Calculated properties

With HSEsol, we obtain for the Al–Ta complex (AlSn–TaSn) in rutile tin dioxide (P42/mnm, No. 136) (most stable configuration of each charge state) (remark: not checked against measurements) a relaxation volume of the defect with charge +1, electron chemical potential at the VBM of -8.6 Å³ and a V_rel (q = +1, E_F = CBM) of -0.1 Å³. Calculations on Nb on Si's site in 4H-SiC (P63mc) (in its lowest form at each charge) with DFT (r2SCAN) (remark: not checked against measurements) yield a relaxation volume of the defect with charge +1, electron chemical potential at the VBM of 7.3 Å³, a V_rel (q = +1, E_F = CBM) of 7.6 Å³, a slope of defect formation energy vs. (001) biaxial tensile strain, charge state +1, Fermi level at VBM of -266 meV/% and a linear coefficient of E_f(ε) for uniaxial stress in the [100] direction, ε > 0 in tension, charge state +1, ε_F at the VBM of -106 meV/%. With DFT (r2SCAN), we obtain for Zr on Y's site next to a vacancy of O in cubic Y2O3 (Ia-3) (in its lowest form at each charge) (remark: not checked against measurements) a relaxation volume of the defect with charge +1, electron chemical potential at the VBM of -5.4 Å³, a V_rel (q = +1, E_F = CBM) of -1.1 Å³, a lowest (most negative or least positive) strain derivative of the formation energy among defect orientations, (001) biaxial tension, charge state +1, Fermi level at the valence band maximum of 47 meV/%, a largest (most positive) strain derivative of the formation energy among defect orientations, (001) biaxial tension, charge state +1, Fermi level at the valence band maximum of 55 meV/%, a strain derivative of the defect formation energy for uniaxial stress along [110] (tensile strain positive), charge state +1, E_F at the VBM, minimum over defect orientations of 2 meV/% and a max ∂E_form/∂ε for [110] uniaxial stress, tension positive, maximum taken over orientations, charge state q = +1, ε_F = VBM of 36 meV/%. With DFT (r2SCAN), we obtain for the Ge–S complex (GeAl–SN) in wurtzite aluminum nitride (most stable configuration of each charge state) (remark: not checked against measurements) a relaxation volume in charge state 0 of 17.9 Å³, a strain derivative of the formation energy in charge state 0 under tensile biaxial strain in the (001) plane of -279 meV/%, a lowest slope of formation energy vs. tensile strain among defect orientations, uniaxial stress along [100], charge 0 of -111 meV/% and a strain derivative of the defect formation energy for uniaxial stress along [100] (tensile strain positive), charge state 0, maximum over defect orientations of -94 meV/%. Calculations on one He atom captured by the Mo monovacancy in orthorhombic molybdenum mononitride (Pnma, No. 62) (He adjacent to 6 N and 4 Mo) with DFT (r2SCAN) (remark: rough, from a coarse k-mesh) yield a relaxation volume of -2.7 Å³. Calculations on Ag at an interstitial site (Ag(i)) in sinoite (disilicon dinitride oxide) (in the most stable geometry along its diffusion pathway) with hybrid DFT (HSE06) (remark: not checked against measurements) yield a relaxation volume of the defect with charge +1, electron chemical potential at the VBM of 1.4 Å³ and a V_rel (q = +1, E_F = CBM) of 10.7 Å³. With DFT (r2SCAN), we obtain for a substitutional Rh impurity at the Ge site (RhGe) in argutite (germanium dioxide) (most stable configuration of each charge state) (remark: not checked against measurements) a relaxation volume in charge state 0 of 3.7 Å³. With HSEsol, we obtain for the In–Ta complex (InHf–TaHf) in m-hafnium oxide (most stable configuration of each charge state) (remark: not checked against measurements) a relaxation volume of the defect with charge -1, electron chemical potential at the VBM of 3.6 Å³ and a V_rel (q = -1, E_F = CBM) of 1.8 Å³.